At the LAK on r²SCAN geometries level, a Ga atom (with a share of the trapped electrons; neighbours O at 1.86, 1.89 and 1.94 Å; nearest metal Ga at 2.47 Å; 3.79 Å from the defect) at interstitial H (charge -1; as a hydroxyl; nearest metals Zn at 2.4 Å, Zn at 2.5 Å, Ga at 2.6 Å, Zn at 2.7 Å and Ga at 3.2 Å) in a-GaZnO (Ga:Zn = 1:2) (remark: such values missed their lab check; a learned potential made the glass; the structure isn't a minimum in HSE06; metals trap two of the electrons, and in HSE06 such forms are almost never as stable as charge +1; includes a lasting rearrangement of the glass) shows a ⁷¹Ga quadrupole coupling constant (C_Q) of -22.3 MHz and a η (EFG) of 0.23.
At the RPBE-D3//r²SCAN+rVV10 level, O3 on hydroxylated monoclinic ZrO2(001) with 7.5 bridging OH per nm² (intact molecule, surface coverage 0.93 nm^-2) (remark: not checked against measurements) shows an adsorption energy (negative if bound) of -0.35 eV.
According to HISS, a nitrogen dangling bond with two Si neighbours and one Ga neighbour plus an added F atom, near the interface of Si3N4 grown on the polar faces of Al0.25Ga0.75N (1.3 Å into the a-Si3N4 layer from interface 1 with the (0001) metal face of Al0.25Ga0.75N) (remark: one site in one model; shallow levels aren't counted; a lower structure may be missing; the passivant also bonds to other atoms; the passivant doesn't stay bonded at the defect; the defect moves or rebonds away from this site) has a q(EF = E_VBM), Al0.25Ga0.75N of 0.00 e and a q (EF at Al0.25Ga0.75N CBM) of -2 e.
According to r²SCAN, an O atom (bonded to 3 Ga; 3.64 Å from the defect) at interstitial H (charge +1; as a hydroxyl; nearest metals Zn at 2.3 Å, Ga at 2.4 Å, Zn at 2.5 Å, Ga at 2.7 Å and Ga at 3.2 Å) in amorphous Ga-Zn oxide (Ga:Zn = 2:1) (remark: such values missed their lab check; a learned potential made the glass; includes a lasting rearrangement of the glass) has a C_Q (e²qQ/h) of ¹⁷O of 5.20 MHz and a η (EFG) of 0.60.
At the ωB97M-V//ωB97X-D3(BJ) level, the gas-phase oxidative addition Rh(hfac)(CO)2 + Si2H6 → Rh(SiH3)2(hfac)(CO)2 (hfac: hexafluoroacetylacetonate) shows a κ_Eckart (highest TS, 100 °C) of 1, a κ_Eckart (highest TS, 200 °C) of 1, a κ_Eckart (highest TS, 300 °C) of 1 and a κ_Eckart (highest TS, 400 °C) of 1.
According to RPBE, S in fcc Ir: grain-boundary diffusion, Σ9 (221)[1-10] symmetric tilt (remark: the same calculation in r2SCAN missed its lab check) has a vacancy-mediated migration barrier of substitutional S on Ir sites along [1-10], as an S–vacancy pair of 1.81 eV, a vacancy-mediated migration barrier of substitutional S on Ir sites along [11-4], as an S–vacancy pair of 1.94 eV, a sulfur interstitial or interstitialcy migration barrier in the [1-10] direction of 0.71 eV and a sulfur interstitial or interstitialcy migration barrier in the [11-4] direction of 3.13 eV.
According to HSE06 ΔSCF on r²SCAN+rVV10 geometries, a surface Ga atom (bonded to 3 O, and to Cl of the adsorbate; 0.2 Å below the adsorbate-free surface's top heavy atom; one of 2 alike) beside reacted BCl3 (split into BCl2 (on Ga and O) and Cl (on Ga)) on beta-Ga2O3 (010) (clean surface) (adsorbed at a surface density of 0.73 × 10¹⁴ per cm²) (remark: its lab check passed, but had no case like this; the surface is metastable, as it has a lower form; other products may be lower) has a binding energy offset of the gallium 2p3/2 photoemission peak from the substrate's own peak of 0.07 eV.
According to r²SCAN ΔSCF on r²SCAN+rVV10 geometries, a C atom (in a molecule with no bond to the surface; bonded to 3 H and C; one of 9 alike) of intact adsorbed Ta(NtBu)(NEt2)3 on NH2- and NH-covered beta-phase Si3N4(0001) (6.0 and 6.0 per nm², respectively) (adsorbed at a surface density of 0.67 × 10¹⁴ per cm²) (remark: its lab check passed, but had no case like this) has a binding energy Eb of the carbon 1s level with respect to the vacuum level of the surface without adsorbates (calibrated to one measured line) of 289.13 eV.
According to r²SCAN+rVV10//rev-vdW-DF2, CH3CH2CH2* dissociation to CH3CHCH2* and H* on C54-phase TiSi2(131) with mixed Si/Ti termination (indexed with a < b < c) (remark: not checked against measurements) has a surface reaction energy ΔE, each adsorbate in its own cell of 0.25 eV.
According to r²SCAN-D4//ωB97X-D3(BJ), the ligand-exchange pathway from SiF4 + GeH4 to SiHF3 + GeH3F in the gas phase (remark: not checked against measurements) has a Δ‡H at 298 K (singlet PES, referenced to separated reactants) of 184.3 kJ mol⁻¹.
At the r²SCAN level, O-site F in amorphous In-Ga mixed oxide ([In]:[Ga] = 1:1) (total charge +1, fluoride configuration, F bonded 1.86 Å from one Ga and 2.03 Å from another) (remark: a learned potential made the glass; a lower form exists; it settled at another place or with other bonds) shows a highest local vibrational mode frequency of the defect (harmonic, frozen host) of 478 cm⁻¹ and a net atomic charge of that F from Bader analysis of -0.79 e.
At the rev-vdW-DF2 level, SiH2I2 adsorbed on Si-terminated NiSi2(111) precovered with 1.7 PF3 per nm² (1.15 nm² cell) (remark: this method missed its lab check on clean surfaces; an adsorbed state may be short-lived) shows an adsorption energy E_ads (negative = bound) of -0.60 eV and a ΔE_ads relative to the clean surface (positive = weaker adsorption) of -0.05 eV.
According to r²SCAN ΔSCF, a metal with a share of the trapped electrons at an O vacancy holding one H (charge -1; with two electrons trapped on metals) in a-GaZnO (Ga:Zn = 1:5) (remark: not checked against measurements; a learned potential made the glass; without the cell's charged background, about 0.2 eV higher per unit of positive charge; some sites may ionize in a larger cell; some sites aren't minima in HSE06; most sites are probably less stable than at charge +1) has a Zn 2p XPS binding-energy shift from the element's average in the defect-free film (mean over 31 Zn-occupied sites) of -0.05 eV, a minimum Zn 2p core-level binding-energy shift over 31 Zn sites (relative to the Zn mean in the defect-free film) of -0.61 eV, an Eb(Zn 2p, highest of 31 Zn sites) − Eb(Zn 2p, defect-free film mean) of 0.61 eV, a mean shift in Zn 2p core-electron binding energy (ΔCEBE) across the 3 sites whose first coordination shell is 2 O, measured from the Zn average in the defect-free film of 0.10 eV, a Zn 2p core-level binding energy shift relative to the Zn average in the defect-free film, averaged over the 6 sites bonded to 2 O and 1 H of 0.20 eV and a mean shift in Zn 2p core-electron binding energy (ΔCEBE) across the 19 sites whose first coordination shell is 3 O, measured from the Zn average in the defect-free film of -0.16 eV.
At the r²SCAN+rVV10//rev-vdW-DF2 level, the reaction NH3* → NH2* + H* on Si/Ti-terminated Ti5Si3(0001) (remark: not checked against measurements; run without spin, with rev-vdW-DF2's change with spin added; the program warned about an electronic state) shows a surface reaction energy ΔE, each adsorbate in its own cell of -1.74 eV.
According to rev-vdW-DF2//r²SCAN+rVV10, the reaction Sn(CF3COO)3* + F* + CF3COOH(g) → Sn(CF3COO)4* + HF(g) at a top Sn atom (originally bonded to 5 O and 1 F) on fluorinated (110) surface of rutile SnO2 bearing 9.3 F atoms per nm² (periodic surface cell, 1.29 nm² in area) (remark: not checked against measurements; a state may be metastable; sensitive to the slab's thickness) has a ligand uptake energy (negative = exothermic) of 1.32 eV.
According to r²SCAN+rVV10, a near-interface Si dangling bond with three O neighbours in SiO2/Si(001) (model 2) (2.6 Å into the amorphous SiO2 from interface 1, total charge 0, reaction: Si• + H2S → Si-SH + H) (remark: one path at one site in one model; the bonds that change differ from those named; the released atom ends up bonded, not free; not checked against measurements) has an activation energy for the reverse reaction, Ea,r of 1.18 eV.
At the r²SCAN+rVV10 level, the etch step (*Si)3Si(OH) + HBr(g) → (*Si)3SiBr + H2O(g) (HBr replacing OH) on silicon (111) with a full monolayer of OH, one on each top-layer atom (simulation box with 1.15 nm² in-plane area) (remark: this method missed its lab check on barriers; a higher saddle may lie on the way; the saddle covers only a later part of the step) shows a reaction barrier measured from the adsorbed initial state of 0.58 eV.
At the HISS level, Bi on Al's site in α-Al2O3 [R-3c] (net spin 1 μB at charge +1 and 0 μB at charge 0) (remark: such values missed their lab check) shows a PL FWHM (0 K, electron capture, initial charge +1) of 0.69 eV and a luminescence band width at 0 K for capture of a hole by the defect with charge 0 of 0.63 eV.
According to r²SCAN with half a core hole, an O atom (neighbours Ga at 1.89 Å (which has 5 O), In at 2.12 Å (5 O), In at 2.34 Å (6 O), In at 2.42 Å (4 O); 2.52 Å from the defect) at an O vacancy (charge 0; the missing O was bonded to 2 In, 1 Ga and 1 Zn; nearest metals In at 1.9 Å, Ga at 2.2 Å, Zn at 2.4 Å, In at 2.8 Å and Ga at 3.5 Å) in amorphous 2:3:1 indium-gallium-zinc oxide (broadening of 1 eV, energy axis shifted so the ZnO peak matches experiment) (remark: such values missed their lab check; a learned potential made the glass) has an oxygen K-edge XAS onset (0.25 Mb cross-section threshold) of 531.46 eV, a normalized first moment of the O K-edge XAS spectrum over 528–548 eV of 538.50 eV, an O K-edge XANES peak energy (peak 1 of 4) of 533.0 eV, a photon energy of O K-edge absorption peak 2 of 4 of 538.1 eV, an O K-edge photoabsorption peak location (no. 3 of 4) of 540.2 eV and an energy position of peak 4 of 4 in the O K-edge X-ray absorption near-edge structure of 546.3 eV.
According to ωB97X-D3(BJ), the reactant complex of the gas-phase protolysis YCp3 + HCOOH → Y(HCOO)Cp2 + CpH (S = 0) has a H–C distance (bond formed in the reaction) of 2.23 Å and a Mayer bond order of the H–C bond formed in the reaction of 0.07.
At the DD-r²SCAN level, the (Na_i + B_Si) complex in low quartz (O2Si) (lowest-energy configuration for each charge state) (remark: not checked against measurements) shows a lowest principal elastic dipole moment at charge 0 (positive sign: defect expands the lattice) of -4.3 eV, a second-largest principal component of the elastic dipole tensor for charge state 0 (positive if the defect expands the lattice) of -2.4 eV and an elastic dipole tensor, max. principal value (q = 0, > 0 for expansion) of 4.6 eV.
At the LAK on r²SCAN geometries level, 4H-SiC (P63mc) with Zn on 2.78% of the Si sites (1.3×10²¹ cm⁻³) (periodic array of neutral dopants, site beside 4 C (hexagonal), at the undoped r2SCAN lattice, site symmetry 3m, no spin-orbit coupling) (remark: not checked against measurements; another form is close in energy, and other methods may prefer it; the valence band edge is ill-defined) shows a theoretical mean in-gap impurity-band position ⟨EIB⟩ − E_VBM (minority spin) of 0.51 eV, a theoretical bottom of the in-gap minority-spin impurity band, measured from the valence band maximum of 0.31 eV, a theoretical in-gap impurity band (IB) upper edge for minority spin (VBM = 0) of 0.79 eV, a percentage occupancy of the spin-down (minority) impurity band in the gap of 4 %, an in-gap IB weight on Zn (minority spin, ↓) of 17 % and a proportion of the impurity-induced minority-spin gap states on the zinc atom's nearest neighbours of 40 %.
At the r²SCAN+rVV10 level, the reaction SiH3* → SiH2* + H* (further dissociation; following SiH3(NiPr2) → SiH3* + NiPr2*; the grafted Si is bonded to one O of the surface) on bare (10-10) surface of wurtzite ZnO (slab model with a 1.34 nm² lateral cell) shows a zero-point vibrational energy correction to the barrier height of -0.01 eV and a ZPE contribution to the reaction energy ΔE of -0.04 eV.
At the RPBE level, one adsorbed Ni atom on an Mg(0001) substrate (remark: the same calculation in r2SCAN+rVV10 missed its lab check on barriers; the adatom is metastable, as it's lower once it enters or rearranges the surface) shows an Ed (hopping, easiest direction) of 0.064 eV.